Computed values

| formula | space group | theory | mean atomic volume [Å³/atom] |
|---|---|---|---|
| InGaAl2O6 | R3 | SevenNet-l3i5 (machine-learned potential) | 10.1 |